Relaxed structures from a DFT study of these cases:
- interstitial O in Al3Lu (Pm-3m)
- interstitial O next to a vacancy of Lu in Al3Lu (Pm-3m)
- interstitial O next to a vacancy of Al in Al3Lu (Pm-3m)

They can include metastable forms and reference structures, such as a clean host or a free molecule. Learned potentials proposed many of the starting structures, and made any amorphous part.

A periodic cell (Al162Lu54O), relaxed in r2SCAN:
217
Lattice="12.482 0 12.482 0 12.482 12.482 -12.482 -12.482 0" pbc="T T T"
Lu -8.324 -8.321 0.002
Lu 0 0.002 0.002
Al -8.293 -6.229 2.081
Al -2.093 -0.029 2.081
O -11.258 -9.546 2.936
Lu -8.246 -8.297 4.185
Al -10.384 -6.251 4.152
Al -6.222 -6.23 4.17
Lu -8.318 -4.159 4.163
Lu -4.16 -4.161 4.162
Al -6.241 -2.081 4.162
Al -2.091 -2.099 4.17
Lu -0.024 -0.075 4.185
Lu -4.163 -0.004 4.163
Lu 4.158 0.002 4.161
Al -2.07 2.063 4.152
Al 2.114 2.046 4.278
Al -10.384 -8.33 6.231
Al -4.151 -6.237 6.245
Al -10.401 -4.154 6.248
Al -6.239 -4.157 6.246
Al -2.084 -4.171 6.245
Al -8.32 -2.077 6.244
Al -4.165 -2.082 6.246
Al -6.245 -0.002 6.244
Al -4.167 2.08 6.248
Al 0.009 2.063 6.231
Al -8.293 -10.401 6.253
Al -6.222 -8.312 6.252
Al -8.313 -6.23 6.252
Al -0.009 -2.099 6.252
Al -2.091 -0.009 6.252
Al 2.079 -0.029 6.253
Lu -8.318 -8.319 8.324
Lu -4.16 -8.32 8.321
Al -6.239 -6.236 8.326
Al -2.084 -6.237 8.311
Lu -8.322 -4.155 8.327
Lu -4.165 -4.156 8.326
Lu -0.002 -4.161 8.321
Al -6.244 -2.077 8.326
Al -2.085 -2.082 8.326
Al 2.08 -2.083 8.328
Al 6.241 -2.08 8.321
Lu -8.323 0.002 8.323
Lu -4.166 0 8.327
Lu -0.002 -0.004 8.324
Lu 4.163 -0.003 8.326
Al -2.087 2.08 8.328
Al 2.081 2.079 8.316
Al 6.244 2.08 8.328
Lu -4.167 4.161 8.327
Lu 0.001 4.16 8.314
Al -2.083 6.244 8.335
Al 2.081 6.248 8.328
Lu 0 8.327 8.327
Al -2.091 -8.312 10.383
Al -4.165 -6.236 10.4
Al -0.009 -6.23 10.383
Al -6.244 -4.156 10.405
Al -2.085 -4.157 10.4
Al 2.08 -4.154 10.399
Al 6.241 -4.161 10.402
Al -8.329 -2.076 10.406
Al -4.166 -2.077 10.405
Al -0.001 -2.081 10.401
Al 4.157 -2.079 10.403
Al 8.321 -2.08 10.402
Al -6.246 0.008 10.406
Al -2.083 -0.002 10.405
Al 2.08 0.001 10.403
Al 6.24 0.004 10.403
Al -4.16 2.08 10.404
Al 0 2.08 10.399
Al 4.159 2.081 10.403
Al 8.315 2.08 10.399
Al -6.241 4.159 10.401
Al -2.079 4.161 10.402
Al 2.08 4.16 10.399
Al 6.241 4.162 10.401
Al -4.159 6.243 10.402
Al 0 6.239 10.402
Al 4.162 6.244 10.405
Al -2.082 8.32 10.402
Al 2.08 8.32 10.404
Al 0.001 10.401 10.401
Lu -0.024 -8.297 12.407
Al -2.093 -10.401 12.453
Lu -4.163 -8.319 12.478
Al -2.091 -6.23 12.473
Al 2.079 -6.229 12.453
Lu -4.166 -4.155 12.482
Lu -0.002 -4.159 12.478
Lu 4.163 -4.156 12.479
Al -6.246 -2.076 12.49
Al -2.083 -2.077 12.481
Al 2.08 -2.079 12.483
Al 6.24 -2.079 12.486
Lu -8.33 0.008 12.491
Lu -4.163 0.002 12.484
Lu -0.001 0 12.482
Lu 4.16 0.001 12.483
Lu 8.317 -0.003 12.479
Al -6.239 2.085 12.49
Al -2.079 2.08 12.482
Al 2.08 2.08 12.483
Al 6.24 2.081 12.483
Lu -4.155 4.162 12.48
Lu 0.002 4.159 12.48
Lu 4.161 4.161 12.482
Al -6.238 6.242 12.478
Al -2.079 6.239 12.482
Al 2.08 6.239 12.482
Al 6.237 6.244 12.481
Lu -4.16 8.321 12.48
Lu -0.002 8.316 12.48
Lu 4.159 8.323 12.484
Al -2.082 10.398 12.478
Al 2.076 10.4 12.49
Al -2.07 -8.33 14.545
Al 2.114 -8.204 14.528
Al 0.009 -6.251 14.545
Al 12.365 2.046 14.528
Al -2.087 -4.154 14.562
Al 2.081 -4.166 14.561
Al 6.244 -4.154 14.562
Al -4.16 -2.078 14.562
Al 0 -2.083 14.562
Al 4.159 -2.079 14.563
Al 8.315 -2.083 14.562
Al -6.239 0.007 14.567
Al -2.079 0 14.562
Al 2.08 0.001 14.562
Al 6.24 0.001 14.563
Al -8.283 2.09 14.572
Al -4.153 2.081 14.563
Al 0.002 2.079 14.561
Al 4.159 2.08 14.562
Al 8.326 2.079 14.561
Al -6.22 4.159 14.556
Al -2.075 4.159 14.561
Al 2.082 4.159 14.561
Al 6.243 4.16 14.562
Al -4.155 6.241 14.561
Al 0.002 6.236 14.561
Al 4.161 6.239 14.562
Al 8.315 6.248 14.562
Al -2.08 8.316 14.561
Al 2.08 8.313 14.563
Al 6.239 8.32 14.562
Al 0.002 10.381 14.556
Al 4.153 10.4 14.567
Al 2.071 12.444 14.572
Lu 0.001 -4.168 16.642
Al -2.079 -2.08 16.643
Al 2.08 -2.083 16.642
Lu -4.155 -0.002 16.644
Lu 0.002 -0.002 16.641
Lu 4.161 0 16.643
Al -6.22 2.074 16.641
Al -2.075 2.079 16.641
Al 2.082 2.079 16.641
Al 6.243 2.08 16.642
Lu -4.154 4.162 16.644
Lu 0.003 4.158 16.64
Lu 4.163 4.159 16.641
Lu 8.329 4.16 16.642
Al -2.077 6.237 16.642
Al 2.082 6.236 16.641
Al 6.241 6.239 16.643
Al 10.375 6.268 16.65
Lu -0.002 8.315 16.644
Lu 4.163 8.316 16.644
Lu 8.315 8.327 16.643
Al 2.086 10.381 16.641
Al 6.241 10.401 16.641
Lu 12.429 4.214 16.696
Al -2.083 -4.147 18.726
Al 0 -2.08 18.721
Al -2.079 0 18.721
Al 2.08 0 18.721
Al -4.155 2.079 18.723
Al 0.002 2.079 18.718
Al 4.161 2.08 18.721
Al -2.077 4.16 18.719
Al 2.082 4.159 18.718
Al 6.241 4.161 18.721
Al 10.375 4.168 18.75
Al 0 6.237 18.719
Al 4.16 6.239 18.721
Al 8.307 6.244 18.726
Al 12.475 6.268 18.75
Al 2.081 8.316 18.723
Al 6.241 8.32 18.725
Al 4.164 10.398 18.724
Al 8.323 10.402 18.725
Al 6.244 12.478 18.724
Al 2.08 -2.078 20.802
Lu -0.002 -0.002 20.798
Al -2.08 2.079 20.798
Al 2.08 2.081 20.795
Al 6.239 2.08 20.802
Lu -0.002 4.162 20.797
Lu 4.163 4.162 20.798
Al 2.081 6.241 20.798
Al 6.241 6.243 20.802
Lu 4.163 8.321 20.803
Lu 8.319 8.324 20.806
Al 10.4 10.402 20.802
Lu 8.322 12.48 20.803
Al 2.076 0.007 22.882
Al 0.002 2.074 22.863
Al 4.153 2.085 22.882
Al 2.086 4.159 22.863
Al 4.164 6.242 22.88
Al 10.401 12.478 22.88
Al 2.071 2.09 24.926

A periodic cell (Al162Lu53O), relaxed in r2SCAN:
216
Lattice="12.482 0 12.482 0 12.482 12.482 -12.482 -12.482 0" pbc="T T T"
Al -6.241 -6.241 0.001
Lu -4.155 -4.155 0.002
Al -2.005 -2.005 0.008
O -11.375 -11.375 1.107
Al -0.007 -2.021 2.047
Al -2.021 -0.007 2.047
Al -4.16 -6.241 2.078
Al -6.241 -4.16 2.078
Al -2.072 -4.148 2.075
Al -4.148 -2.072 2.075
Lu -8.333 -8.333 4.149
Al -6.246 -6.246 4.15
Lu -4.166 -8.323 4.159
Al -2.083 -6.243 4.161
Lu -8.323 -4.166 4.159
Lu -4.16 -4.16 4.152
Lu -0.003 -4.166 4.167
Al -6.243 -2.083 4.161
Al -2.085 -2.085 4.166
Al 2.064 -2.083 4.172
Lu -4.166 -0.003 4.167
Lu -0.024 -0.024 4.242
Al -2.083 2.064 4.172
Al 2.061 2.061 4.171
Al -4.16 -10.404 6.242
Al -6.246 -8.332 6.236
Al -2.083 -8.321 6.239
Al -8.332 -6.246 6.236
Al -4.162 -6.245 6.237
Al -0.003 -6.241 6.241
Al -10.404 -4.16 6.242
Al -6.245 -4.162 6.237
Al -2.086 -4.164 6.242
Al 2.08 -4.164 6.244
Al -8.321 -2.083 6.239
Al -4.164 -2.086 6.242
Al 4.161 -2.078 6.242
Al -6.241 -0.003 6.241
Al 6.241 0.001 6.241
Al -4.164 2.08 6.244
Al 4.153 2.072 6.237
Al -2.078 4.161 6.242
Al 2.072 4.153 6.237
Al 0.001 6.241 6.241
Al -0.008 -2.093 6.256
Al -2.093 -0.008 6.256
Al 2.087 0.002 6.256
Al 0.002 2.087 6.256
Al -2.072 -10.407 8.334
Lu -4.16 -8.33 8.322
Lu -0.003 -8.315 8.316
Al -6.245 -6.245 8.32
Al -2.086 -6.24 8.318
Al 2.08 -6.238 8.318
Lu -8.33 -4.16 8.322
Lu -4.166 -4.166 8.316
Lu -0.001 -4.16 8.322
Al -10.407 -2.072 8.334
Al -6.24 -2.086 8.318
Al -2.085 -2.085 8.33
Al 2.083 -2.081 8.326
Al 6.246 -2.078 8.325
Lu -8.315 -0.003 8.316
Lu -4.16 -0.001 8.322
Lu -0.001 -0.001 8.324
Lu 4.164 -0.001 8.327
Lu 8.327 0.002 8.327
Al -6.238 2.08 8.318
Al -2.081 2.083 8.326
Al 2.08 2.08 8.328
Al 6.242 2.078 8.322
Lu -0.001 4.164 8.327
Lu 4.159 4.159 8.316
Al -2.078 6.246 8.325
Al 2.078 6.242 8.322
Lu 0.002 8.327 8.327
Al -2.085 -8.316 10.397
Al 2.064 -8.31 10.399
Al -4.164 -6.24 10.396
Al -0.008 -6.226 10.389
Al 4.161 -6.24 10.404
Al -6.24 -4.164 10.396
Al -2.085 -4.152 10.397
Al 2.083 -4.156 10.401
Al 6.246 -4.157 10.404
Al -8.316 -2.085 10.397
Al -4.152 -2.085 10.397
Al 0.001 -2.077 10.405
Al 4.163 -2.079 10.403
Al 8.338 -2.067 10.415
Al -6.226 -0.008 10.389
Al -2.077 0.001 10.405
Al 2.083 0.002 10.406
Al 6.25 0.001 10.403
Al -8.31 2.064 10.399
Al -4.156 2.083 10.401
Al 0.002 2.083 10.406
Al 4.162 2.081 10.402
Al 8.334 2.075 10.41
Al -6.24 4.161 10.404
Al -2.079 4.163 10.403
Al 2.081 4.162 10.402
Al 6.239 4.161 10.399
Al -4.157 6.246 10.404
Al 4.161 6.239 10.399
Al 0.001 6.25 10.403
Al -2.067 8.338 10.415
Al 2.075 8.334 10.41
Al -2.005 -12.474 10.477
Al -0.007 -10.435 10.461
Al -12.474 -2.005 10.477
Al -10.435 -0.007 10.461
Al -2.021 -10.435 12.475
Lu -4.166 -8.315 12.479
Lu -0.024 -8.24 12.458
Al -6.241 -6.241 12.479
Al -2.093 -6.226 12.474
Al 2.087 -6.226 12.484
Lu -8.315 -4.166 12.479
Lu -4.16 -4.16 12.481
Lu -0.001 -4.158 12.481
Lu 4.164 -4.155 12.481
Al -6.226 -2.093 12.474
Al -2.077 -2.077 12.483
Al 2.083 -2.076 12.484
Al 6.25 -2.079 12.483
Al -10.435 -2.021 12.475
Lu -8.24 -0.024 12.458
Lu -4.158 -0.001 12.481
Lu 0.003 0.003 12.485
Lu 4.168 0.002 12.484
Lu 8.318 0.004 12.486
Al -6.226 2.087 12.484
Al -2.076 2.083 12.484
Al 2.082 2.082 12.484
Al 6.246 2.084 12.484
Lu -4.155 4.164 12.481
Lu 0.002 4.168 12.484
Lu 4.161 4.161 12.481
Al 2.084 6.246 12.484
Al -2.079 6.25 12.483
Lu 0.004 8.318 12.486
Al -2.083 -8.31 14.546
Al 2.061 -8.311 14.543
Al -8.31 -2.083 14.546
Al 12.37 2.037 14.519
Al -8.311 2.061 14.543
Al 2.037 12.37 14.519
Al 0.002 -6.226 14.569
Al 4.153 -6.245 14.554
Al -2.081 -4.156 14.565
Al 2.08 -4.154 14.562
Al -4.156 -2.081 14.565
Al 0.002 -2.076 14.565
Al 4.162 -2.08 14.563
Al -6.226 0.002 14.569
Al -2.076 0.002 14.565
Al 2.082 0.002 14.564
Al 6.246 0.002 14.566
Al -4.154 2.08 14.562
Al 0.002 2.082 14.564
Al 4.16 2.082 14.564
Al 8.333 2.073 14.555
Al -6.245 4.153 14.554
Al -2.08 4.162 14.563
Al 2.082 4.16 14.564
Al 6.239 4.158 14.563
Al 0.002 6.246 14.566
Al 4.158 6.239 14.563
Al 8.318 6.244 14.562
Al 2.073 8.333 14.555
Al 6.244 8.318 14.562
Al -2.078 -6.24 16.643
Al 2.072 -6.245 16.635
Lu -0.001 -4.155 16.646
Al -6.24 -2.078 16.643
Al -2.079 -2.079 16.645
Al 2.081 -2.08 16.644
Lu -4.155 -0.001 16.646
Lu 4.161 -0.001 16.643
Al -6.245 2.072 16.635
Al -2.08 2.081 16.644
Al 2.082 2.082 16.642
Al 6.239 2.081 16.64
Lu 12.479 4.147 16.629
Lu -0.001 4.161 16.643
Lu 4.161 4.161 16.643
Lu 8.326 4.155 16.637
Al 2.081 6.239 16.64
Al 6.241 6.241 16.636
Lu 4.155 8.326 16.637
Lu 8.322 8.322 16.647
Lu 4.147 12.479 16.629
Lu 0.002 0.002 16.65
Al 0.001 -2.079 18.732
Al -2.079 0.001 18.732
Al 2.084 0.002 18.728
Al 0.002 2.084 18.728
Al 4.158 2.081 18.721
Al 2.081 4.158 18.721
Al 6.241 4.154 18.723
Al 4.154 6.241 18.723
Al 8.327 6.243 18.725
Al 6.243 8.327 18.725
Al 10.404 8.325 18.728
Al 8.325 10.404 18.728
Al -2.067 -2.067 20.82
Lu 0.004 0.004 20.8
Al 2.073 2.073 20.815
Lu 4.155 4.155 20.808
Lu 8.322 4.165 20.804
Al 6.243 6.243 20.809
Lu 4.165 8.322 20.804
Lu 8.332 8.332 20.814
Al 2.037 2.037 24.852
Lu 4.147 4.147 24.962

A periodic cell (Al161Lu54O), relaxed in r2SCAN:
216
Lattice="12.482 0 12.482 0 12.482 12.482 -12.482 -12.482 0" pbc="T T T"
Lu -12.442 -12.46 0.022
Al -6.238 -6.24 0.001
Al -10.394 -8.353 2.079
Al -8.33 -6.246 2.082
Al -6.244 -4.165 2.081
Al -2.077 -4.151 2.079
Al 0.005 -2.057 2.094
Al -10.394 -10.403 4.129
Lu -8.308 -8.323 4.159
Al -10.401 -6.249 4.163
Al -6.236 -6.24 4.158
Lu -8.323 -4.163 4.162
Lu -4.158 -4.157 4.161
Lu 0.001 -4.156 4.16
Al -2.072 -2.073 4.167
Al 2.09 -2.079 4.169
Lu 0.009 0.014 4.168
Al -6.238 -12.481 6.242
Al -10.401 -8.32 6.233
Al -6.236 -8.324 6.242
Al -8.321 -6.242 6.24
Al -4.156 -6.24 6.242
Al 0.001 -6.24 6.242
Al -10.402 -4.163 6.241
Al -6.239 -4.159 6.24
Al -2.078 -4.159 6.242
Al 2.081 -4.161 6.241
Al -8.324 -2.083 6.24
Al -4.16 -2.077 6.242
Al 0.003 -2.081 6.243
Al -2.083 0.001 6.246
Al 2.083 -0.001 6.235
Al -4.154 2.081 6.242
Al 0.002 2.087 6.22
Al 4.152 2.082 6.236
Al -0.002 6.242 6.242
Al -2.077 -10.403 8.331
Lu -4.158 -8.321 8.325
Lu 0.001 -8.322 8.326
Al -6.239 -6.242 8.323
Al -2.078 -6.24 8.323
Al 2.081 -6.241 8.321
Lu -8.319 -4.16 8.322
Lu -4.16 -4.16 8.322
Lu 0.001 -4.162 8.321
Al -10.399 -2.079 8.319
Al -6.238 -2.083 8.321
Al -2.079 -2.079 8.319
Al 2.078 -2.082 8.321
Al 6.237 -2.083 8.32
Lu -8.311 0 8.314
Lu -4.162 0 8.326
Lu 0 0.005 8.31
Lu 4.156 -0.001 8.318
Lu 8.319 -0.001 8.323
Al -6.238 2.082 8.32
Al -2.081 2.082 8.321
Al 2.08 2.082 8.32
Al 6.238 2.081 8.317
Lu -4.161 4.162 8.325
Lu 0 4.16 8.315
Lu 4.159 4.162 8.319
Al -2.079 6.243 8.324
Al 2.08 6.241 8.319
Lu 0 8.322 8.322
Al 0.005 -10.388 10.425
Al -2.072 -8.315 10.409
Al 2.09 -8.313 10.403
Al -4.16 -6.24 10.405
Al 0.003 -6.239 10.401
Al -6.238 -4.161 10.399
Al -2.079 -4.163 10.403
Al 2.078 -4.161 10.4
Al 6.237 -4.162 10.399
Al -8.309 -2.081 10.401
Al -4.157 -2.08 10.402
Al -0.001 -2.08 10.402
Al 4.146 -2.085 10.397
Al -10.374 -0.006 10.384
Al -6.237 0.001 10.403
Al -2.077 0.001 10.401
Al 2.072 0 10.399
Al 6.218 -0.008 10.39
Al 10.39 0.015 10.431
Al -4.15 2.081 10.403
Al -0.001 2.082 10.399
Al 4.148 2.082 10.398
Al 8.297 2.075 10.4
Al -6.236 4.162 10.402
Al -2.076 4.162 10.402
Al 2.077 4.161 10.399
Al 6.236 4.162 10.403
Al -4.16 6.242 10.401
Al 0.003 6.243 10.403
Al 4.158 6.24 10.399
Al 2.083 8.319 10.403
Al -0.002 10.398 10.398
Lu 0.009 -8.314 12.496
Al -2.083 -6.236 12.483
Al 2.083 -6.247 12.482
Lu -8.311 -4.169 12.482
Lu -4.162 -4.156 12.482
Lu 0 -4.172 12.487
Lu 4.156 -4.164 12.481
Lu 8.319 -4.159 12.481
Al -10.374 -2.098 12.476
Al -6.237 -2.079 12.483
Al -2.077 -2.081 12.483
Al 2.072 -2.083 12.483
Al 6.218 -2.092 12.474
Al 10.39 -2.051 12.497
Lu -8.31 0 12.482
Lu -4.153 -0.001 12.481
Lu -0.001 0 12.482
Lu 4.148 -0.004 12.478
Lu 8.232 -0.022 12.46
Al -10.362 2.097 12.473
Al -6.226 2.081 12.484
Al -2.077 2.082 12.484
Al 2.073 2.081 12.481
Al 6.211 2.088 12.486
Al 10.356 2.084 12.463
Lu -8.299 4.166 12.483
Lu -4.153 4.165 12.48
Lu 0 4.164 12.482
Lu 4.15 4.164 12.479
Lu 8.322 4.153 12.488
Al -2.076 6.248 12.482
Al 2.079 6.244 12.482
Al 6.241 6.239 12.486
Lu 0.001 8.336 12.485
O 11.32 1.266 13.748
Al 0.002 -6.262 14.569
Al -4.154 -6.24 14.563
Al -2.081 -4.161 14.564
Al 2.08 -4.162 14.564
Al -4.15 -2.079 14.563
Al -0.001 -2.083 14.564
Al 4.148 -2.084 14.564
Al 8.297 -2.082 14.557
Al -10.362 -0.009 14.579
Al -6.226 0.002 14.563
Al -2.077 0.002 14.564
Al 2.073 -0.001 14.563
Al 6.211 0.004 14.57
Al 10.356 -0.02 14.566
Al -8.27 2.08 14.562
Al -4.151 2.081 14.563
Al 0 2.081 14.563
Al 4.147 2.079 14.561
Al 8.247 2.079 14.561
Al -6.225 4.158 14.564
Al -2.076 4.161 14.563
Al 2.077 4.161 14.562
Al 6.227 4.158 14.558
Al 10.373 4.198 14.585
Al -4.151 6.243 14.563
Al 0.002 6.247 14.562
Al 4.156 6.241 14.563
Al 2.089 8.326 14.563
Al 6.244 8.32 14.564
Al 4.154 10.401 14.564
Lu 0 -4.167 16.642
Al -6.236 -2.08 16.644
Al -2.076 -2.08 16.644
Al 2.077 -2.083 16.643
Al 6.236 -2.079 16.644
Lu -8.299 0.001 16.648
Lu -4.153 -0.002 16.647
Lu 0 0 16.646
Lu 4.15 -0.003 16.646
Lu 8.322 0.006 16.635
Al -6.225 2.082 16.64
Al -2.076 2.081 16.643
Al 2.077 2.08 16.643
Al 6.227 2.076 16.64
Lu -4.152 4.163 16.645
Lu 0.001 4.162 16.644
Lu 4.157 4.162 16.644
Lu 8.302 4.164 16.646
Lu 12.479 4.152 16.634
Al -2.077 6.243 16.642
Al 2.08 6.241 16.646
Al 6.239 6.241 16.64
Al 10.398 6.241 16.645
Lu 4.166 8.317 16.643
Lu 8.321 8.325 16.644
Al 10.373 2.103 16.68
Al 0.003 -2.079 18.725
Al -2.076 0 18.73
Al 2.079 0 18.726
Al 6.241 0.004 18.721
Al -4.151 2.081 18.725
Al 0.002 2.08 18.729
Al 4.156 2.081 18.723
Al -2.077 4.16 18.725
Al 2.08 4.163 18.723
Al 6.239 4.158 18.723
Al 10.398 4.163 18.724
Al 4.159 6.24 18.722
Al 8.324 6.242 18.724
Al 6.242 8.32 18.724
Al 10.403 8.324 18.725
Al 4.163 10.4 18.723
Al 8.322 10.401 18.724
Lu 0.001 0.003 20.818
Al 2.089 2.081 20.808
Lu 4.166 4.161 20.799
Al 6.242 6.242 20.802
Lu 4.159 8.319 20.801
Lu 8.322 8.321 20.803
Al 10.403 10.399 20.805
Al 4.154 2.082 22.883
Al 4.163 6.241 22.882
Al 10.403 8.323 22.881
Al 8.314 10.394 22.876

A periodic cell (Al161Lu54O), relaxed in r2SCAN:
216
Lattice="12.482 0 12.482 0 12.482 12.482 -12.482 -12.482 0" pbc="T T T"
Al -6.239 -6.241 0.003
Al -10.473 -12.356 2.08
Al -10.393 -8.367 2.08
Al -2.091 -4.16 2.08
Al -4.138 -2.09 2.08
O 0 -0.201 2.08
Lu -4.128 0.004 4.147
Lu 4.128 0.004 4.147
Lu -8.313 -8.321 4.163
Lu -4.158 -8.319 4.162
Al -10.401 -6.252 4.157
Al -6.239 -6.241 4.158
Al -2.079 -6.238 4.161
Lu -8.318 -4.162 4.16
Lu -4.159 -4.16 4.163
Lu 0 -4.146 4.165
Al -6.232 -2.076 4.157
Al -2.083 -2.089 4.175
Al 2.083 -2.089 4.175
Al -2.077 2.093 4.183
Al 2.077 2.093 4.183
Lu 0 4.141 4.155
Lu 0 -0.005 4.295
Al -6.241 -8.321 6.24
Al -8.318 -6.242 6.241
Al -4.161 -6.24 6.242
Al 0 -6.239 6.242
Al -10.4 -4.165 6.234
Al -6.239 -4.161 6.241
Al -2.079 -4.161 6.25
Al 2.079 -4.161 6.25
Al -8.318 -2.083 6.233
Al -4.16 -2.075 6.247
Al 4.16 -2.075 6.247
Al -6.231 0.002 6.234
Al 6.231 0.002 6.234
Al -4.15 2.076 6.242
Al 4.15 2.076 6.242
Al -2.08 4.164 6.246
Al 2.08 4.164 6.246
Al 0 6.235 6.24
Al 0 -2.104 6.293
Al -2.101 -0.003 6.292
Al 2.101 -0.003 6.292
Al 0 2.1 6.265
Lu -4.164 -8.321 8.317
Al -10.399 -6.242 8.32
Al -6.241 -6.24 8.321
Al -2.083 -6.242 8.323
Al 2.083 -6.242 8.323
Lu -8.319 -4.161 8.317
Lu -4.163 -4.161 8.325
Lu 0 -4.17 8.338
Lu 4.163 -4.161 8.325
Al -6.241 -2.083 8.321
Al -2.082 -2.083 8.341
Al 2.082 -2.083 8.341
Al 6.241 -2.083 8.321
Lu -4.17 0 8.34
Lu 0 0.003 8.332
Lu 4.17 0 8.34
Al -6.241 2.082 8.321
Al -2.085 2.082 8.341
Al 2.085 2.082 8.341
Al 6.241 2.082 8.321
Lu -4.164 4.161 8.326
Lu 0 4.164 8.33
Lu 4.164 4.161 8.326
Al -4.15 -10.406 10.4
Al -2.08 -8.318 10.397
Al 2.08 -8.318 10.397
Al -4.164 -6.242 10.402
Al 0 -6.247 10.402
Al -10.403 -4.161 10.393
Al -6.243 -4.161 10.402
Al -2.082 -4.165 10.409
Al 2.082 -4.165 10.409
Al 6.243 -4.161 10.402
Al -8.322 -2.075 10.396
Al -4.164 -2.083 10.409
Al 0 -2.084 10.415
Al 4.164 -2.083 10.409
Al 8.322 -2.075 10.396
Al -6.251 0.002 10.408
Al -2.081 -0.001 10.413
Al 2.081 -0.001 10.413
Al 6.251 0.002 10.408
Al -4.159 2.082 10.409
Al 0 2.081 10.41
Al 4.159 2.082 10.409
Al -6.241 4.161 10.403
Al -2.081 4.162 10.406
Al 2.081 4.162 10.406
Al 6.241 4.161 10.403
Al -4.161 6.242 10.401
Al 0 6.243 10.401
Al 4.161 6.242 10.401
Al -2.077 -10.389 12.46
Lu 0 -8.341 12.487
Al -2.081 -6.252 12.486
Al 2.081 -6.252 12.486
Lu -4.164 -4.162 12.483
Lu 0 -4.177 12.489
Lu 4.164 -4.162 12.483
Al -10.399 -2.089 12.468
Al -6.25 -2.076 12.486
Al -2.08 -2.084 12.488
Al 2.08 -2.084 12.488
Al 6.25 -2.076 12.486
Lu -8.354 0.004 12.496
Lu -4.166 -0.002 12.486
Lu 0 -0.001 12.488
Lu 4.166 -0.002 12.486
Lu 8.354 0.004 12.496
Al -6.242 2.077 12.486
Al -2.081 2.081 12.488
Al 2.081 2.081 12.488
Al 6.242 2.077 12.486
Lu -8.313 4.161 12.48
Lu -4.158 4.163 12.481
Lu 0 4.166 12.485
Lu 4.158 4.163 12.481
Lu 8.313 4.161 12.48
Al -2.079 6.244 12.482
Al 2.079 6.244 12.482
Al 6.239 6.241 12.485
Lu -4.159 8.322 12.48
Lu 0 8.336 12.477
Lu 4.159 8.322 12.48
Al 0 -6.285 14.562
Al -4.149 -6.248 14.562
Al 4.149 -6.248 14.562
Al -6.244 -4.153 14.562
Al -2.084 -4.165 14.562
Al 2.084 -4.165 14.562
Al 6.244 -4.153 14.562
Al -4.16 -2.084 14.562
Al 0 -2.089 14.562
Al 4.16 -2.084 14.562
Al -6.258 -0.001 14.562
Al -2.085 -0.001 14.562
Al 2.085 -0.001 14.562
Al 6.258 -0.001 14.562
Al 10.473 0.126 14.562
Al -8.28 2.104 14.562
Al -4.161 2.082 14.562
Al 0 2.085 14.562
Al 4.161 2.082 14.562
Al 8.28 2.104 14.562
Al 10.393 4.115 14.562
Al -6.233 4.16 14.562
Al -2.081 4.16 14.562
Al 2.081 4.16 14.562
Al 6.233 4.16 14.562
Al -4.155 6.242 14.562
Al 4.155 6.242 14.562
Al 0 6.257 14.562
Al 2.091 8.322 14.562
Al 0 10.36 14.562
Al 4.138 10.392 14.562
Lu 0 -4.177 16.636
Al -2.08 -2.084 16.637
Al 2.08 -2.084 16.637
Lu -4.166 -0.002 16.639
Lu 0 -0.001 16.637
Lu 4.166 -0.002 16.639
Al -6.242 2.077 16.639
Al -2.081 2.081 16.637
Al 2.081 2.081 16.637
Al 6.242 2.077 16.639
Lu 0 4.166 16.64
Lu 4.158 4.163 16.644
Lu 8.313 4.161 16.645
Al 2.079 6.244 16.643
Al 6.239 6.241 16.64
Al 10.401 6.23 16.639
Lu 4.159 8.322 16.645
Lu 8.318 8.32 16.642
Al 6.232 10.406 16.639
Al 0 -2.084 18.71
Al -2.081 -0.001 18.711
Al 2.081 -0.001 18.711
Al -4.159 2.082 18.716
Al 0 2.081 18.715
Al 4.159 2.082 18.716
Al -2.081 4.162 18.718
Al 2.081 4.162 18.718
Al 6.241 4.161 18.722
Al 4.161 6.242 18.724
Al 8.318 6.24 18.723
Al 6.239 8.321 18.723
Al 10.4 8.317 18.716
Al 8.318 10.399 18.716
Lu 0 -4.17 20.787
Al -2.082 -2.083 20.783
Al 2.082 -2.083 20.783
Lu -4.17 0 20.785
Lu 0 0.003 20.793
Lu 4.17 0 20.785
Al -2.085 2.082 20.784
Al 2.085 2.082 20.784
Lu 0 4.164 20.795
Lu 4.164 4.161 20.799
Al 6.241 6.242 20.803
Al 10.399 6.24 20.802
Lu 8.319 8.321 20.799
Al 0 -2.104 22.831
Al -2.101 -0.003 22.833
Al 2.101 -0.003 22.833
Al 0 2.1 22.86
Al 4.15 2.076 22.882
Al 4.164 6.24 22.884
Al 10.403 8.321 22.875
Lu 0 -0.005 24.83
Al 2.077 2.093 24.942
Al 10.399 10.393 24.95
